Computed values

| Formula | Functional | Remark | Exchange rate per path with a surface atom at 25 °C [s⁻¹] | Exchange rate per path with a surface atom at 100 °C [s⁻¹] | Exchange rate per path with a surface atom at 250 °C [s⁻¹] | Exchange rate per path with a surface atom at 400 °C [s⁻¹] |
|---|---|---|---|---|---|---|
| single Ru adatom on the Ru_0.75Bi_0.25 surface alloy on Ru(0001) (alloyed in the top layer only) | transition-state theory on PBEsol | not checked against measurements; the search for paths was incomplete; a lower route may have been missed; the clean slab's structure differs between functionals; the added element's arrangement is assumed; the prefactor is assumed, and may be tenfold off | 0.28 | 120 | 120000 | 5.4e+06 |